Computed values

Q: What does r²SCAN give for Ca2N on c-BN(110)?
A: The interface energy per unit area is 2.50 J m-2.

Task: estimate the r²SCAN with HSE06 band edges result for ScPt3 on GaN(000-1) (remark: this method failed its lab check).
Answer: Ec − EF at the interface -0.35 eV and EF − Ev at the interface 3.50 eV

Task: estimate the r²SCAN result for Ge- or Si-site S at the SiO2-on-Si0.75Ge0.25(001) interface (1.66×10¹⁴ per cm²) (remark: another sort of site lies lower; energies inside the oxide are probably several eV too high; a lone dopant may differ; an idealized interface; this method failed its lab check).
Answer: substitutional impurity energy on the germanium site in the bulk region of Si0.75Ge0.25, referenced to the principal interface site 0.96 eV, substitutional impurity energy on the silicon site in the bulk region of Si0.75Ge0.25, referenced to the principal interface site 1.06 eV, relative energy ΔE at the substitutional Si site in the third atomic layer of Si0.75Ge0.25 (main interface site taken as zero) 0.22 eV, relative energy ΔE at the substitutional Ge site in the third atomic layer of Si0.75Ge0.25 (main interface site taken as zero) 0.10 eV, dopant energy on the Si lattice site in the second Si0.75Ge0.25 atomic layer from the interface, relative to the primary interface site 0.00 eV and energy of the Si-site substitutional defect in the first atomic layer on the Si0.75Ge0.25 side, relative to the primary interface site 3.85 eV

Task: estimate the r²SCAN+rVV10 result for Pt-terminated PtCoO2(0001) covered by Co(0001).
Answer: work of interfacial separation per unit area 5.79 J m-2, work of adhesion (lesser of the work of separation and twice the metal surface energy) 5.10 J m-2, wetting angle θ 0 degrees and interface distance d_int 2.17 angstrom

Q: What does r²SCAN+rVV10 give for K(110) on RuB2(210) (ruthenium diboride structure)?
A: The work of interfacial separation per unit area is 1.46 J m-2, the work of adhesion (lesser of the work of separation and twice the metal surface energy) is 0.26 J m-2, the wetting angle θ is 0 degrees and the interface distance d_int is 1.62 angstrom.

Q: What does r²SCAN give for InBi on AlN(000-1)?
A: The interface energy per unit area is 1.72 J m-2.

Task: estimate the r²SCAN+rVV10 result for YAlO3(001) covered by Au(111).
Answer: interface distance d_int 2.24 angstrom

Q: What does r²SCAN give for (101)-oriented NiGe contact on (111)-oriented germanium, with boron substituted for germanium at the interface (1.79×10¹⁴ per cm²) (remark: an idealized interface; this method failed its lab check)?
A: The substitutional impurity energy in the bulk of the germanium, referenced to the principal interfacial site is 0.42 eV, the relative energy ΔE (Ge site, Ge atomic layer 6, main interface site = 0) is 0.34 eV, the solute energy relative to the main interface site (Ge site, third atomic layer on the Ge side) is 0.19 eV, the energy at the substitutional site in the second Ge atomic layer relative to the main interface site is 0.16 eV, the energy on the substitutional site in the first atomic layer of Ge relative to the main interface site is 0.00 eV and the energy of the Ge-site substitutional defect in the first atomic layer on the NiGe side, relative to the primary interface site is 0.19 eV.